Calculated properties

According to HSE, F on O's site next to a vacancy of O in hexagonal La2O3 (space group P-3m1) (charge -1, spin 1, on the O site with 6 La at a mean 2.73 Å and the O site with 4 La at a mean 2.39 Å, about Cs symmetry, nucleus: La with 5 O at 2.31 to 2.84 Å and 1 F at 2.95 Å, 3.81 Å from the atom with the most spin, mean of 2 alike) (remark: hardly checked against measurements for such a metal; the orbital term is left out, and may be large; the isotropic part lacks core polarization) has an isotropic hyperfine constant a_iso of ¹³⁹La of 17.8 MHz and a ¹³⁹La dipolar hyperfine term A_dip (A∥ = A_iso + 2A_dip) of -7.69 MHz.